Simulation summary

Calculations on the reaction Mo(CO)6 → Mo(CO)5* + CO at a full inhibitor layer of 2,2,6,6-tetramethyl-3,5-heptanedione (enol) (bound by Hthd + OH* → C11H19O2* + H2O; 1.4 per nm²), less one molecule per cell, on a-SiO2 (4.1 OH/nm²) (1.45 nm² slab cell, gas phase at 10 Pa) with transition-state theory on HSE06-D3(BJ)//r²SCAN+rVV10 (remark: not checked against measurements; from a constrained structure, not a true saddle; one patch of a glass that a learned potential made; the slab has a lower form; with estimated vibrations) yield an activation energy for reaction out of the adsorbed state from the Arrhenius equation at 250 °C of 1.50 eV, a decadic logarithm of the rate coefficient in s⁻¹ for reaction out of the adsorbed state at 250 °C of -2.3, a base-10 logarithm of the reverse rate coefficient in s⁻¹ at 250 °C of 5.1 and a log10 of the reactive sticking coefficient at 250 °C of -11.0.
Calculations on Cp adsorbed on Si-terminated NbSi2(10-12) with rev-vdW-DF2 (remark: this method missed its lab check) yield an E_f (vs. CH4(g), H2(g)) of 5.09 eV.
Calculations on gaseous Hf(NHSiH2NHSiH2Cl)Cp2Cl with ωB97X-D3(BJ) yield an electric dipole magnitude of 2.43 D.
Calculations on a free-standing (001) film of 6 cation layers cut from monoclinic (P21/c) Hf0.5Zr0.5O2 (Hf and Zr in alternate planes, with 1 × (3 O replaced by 2 N) on each face per 27 Å² cell) with HSE06 on r²SCAN+rVV10 geometries (remark: not checked against measurements; the k-mesh can miss a band edge) yield a surface ionization potential on the side where the vacuum level lies higher of 7.10 eV, an IE (lower-E_vac face) of 7.00 eV, an electron affinity (E_vac − EC), higher-E_vac face of 3.10 eV, an electron affinity of the surface with the lower vacuum level of 2.99 eV and a calculated energy gap (counting any surface states) of 4.01 eV.
Calculations on the band of the bend of CH bonded to two C (mixed with the C-C stretch of CH bonded to two C; skeletal bend at C bonded to two C and N; the 2nd highest in wavenumber of 9 such; one mode per cell) at the reacting site after the step OH* + aniline → NHPh* + H2O on HfO2(-111) (monoclinic, hydroxylated, terminal OH 2.3/nm², bridging OH 2.3/nm²) (cell area 1.3 nm²) with r²SCAN+rVV10 (remark: such values missed their lab check in r2SCAN+rVV10; the product may have lower forms) yield a harm. freq. of 1475 cm⁻¹.
With LAK on r²SCAN geometries, we obtain for an O atom (bonded to 3 In; to 4 In without the defect; 2.06 Å from the defect) at interstitial H (charge +1; as a hydroxyl; nearest metals In at 2.5 Å, Zn at 2.6 Å, In at 2.8 Å, In at 2.8 Å and Zn at 2.8 Å) in a-InGaZnO (In:Ga:Zn = 3:1:1) (remark: such values missed their lab check; a learned potential made the glass; includes a lasting rearrangement of the glass) a ¹⁷O quadrupolar coupling constant C_Q of 2.94 MHz.
Calculations on GaAs [F-43m] (under a constant hydrostatic tension of 2 GPa, in tension along [100], other stresses relaxed, stress and strain counted from the hydrostatic state) with PBEsol (remark: not checked against measurements) yield a tensile σ_ideal (first true-stress peak) of 16.6 GPa and an engineering tensile strain at peak stress of 30 %.
Calculations on RuH(PF2)2(PF3)2(ads) → Ru(PF2)2(PF3)2(ads) + H(ads) on the Ru(0001) surface with rev-vdW-DF2 yield a length of the breaking Ru-H bond in the transition state of 2.26 Å, a TS imaginary mode frequency with a frozen slab (absolute value) of 329 cm⁻¹, a net charge on the adsorbate at the saddle point (Bader partitioning) of -0.57 e and a ΔZPE‡ (forward) of -0.06 eV.
With ωB97M-V//ωB97X-D3(BJ), we obtain for the Pd–H bond in gas-phase PdH (remark: not checked against measurements) a dissociation energy at 0 K of 2.14 eV.
With r²SCAN+rVV10, we obtain for polar orthorhombic (Pca21) Hf0.5Zr0.5O2 with Y on 6.25% of the cation sites and compensating vacancies on 1.56% of the O sites (zero external stress, random alloy modelled by one Hf15Zr15Y2O63 SQS) an effective coordination number of oxygen of 3.4 and a mean bond length at O sites of 2.140 Å.
With r2SCAN, we obtain for an In atom (with a share of the trapped electrons; neighbours O at 2.12, 2.19, 2.27 and 2.44 Å; nearest metal Zn at 3.04 Å; 2.59 Å from the defect) at interstitial H (charge -1; as a hydroxyl; nearest metals Zn at 2.5 Å, Ga at 2.5 Å, In at 2.6 Å, Zn at 2.6 Å and Zn at 2.9 Å) in a-InGaZnO (In:Ga:Zn = 1:3:6) (remark: such values missed their lab check, which had only other elements; a learned potential made the glass; metals trap two of the electrons, and in HSE06 such forms are almost never as stable as charge +1; includes a lasting rearrangement of the glass) a C_Q(¹¹⁵In) of -192 MHz and a quadrupole asymmetry parameter η of 0.41.
Calculations on gaseous Co(OAc)2 (name: bis(acetato)cobalt) with B2GP-PLYP-D3(BJ)//ωB97X-D3(BJ) yield an Eel(doublet) − Eel(quartet) of 0.69 eV.